DFT results

1. In₃GaAl₂N₃AsP₂ [P1]: HSE06 (remark: doubtful: it includes the strain energy of another functional's geometry) energy of mixing ΔE_mix (reference states: Ga₄Al₂N₃AsP₂ and In₄Al₂N₃AsP₂, both in space group R3) -25.32 meV atom⁻¹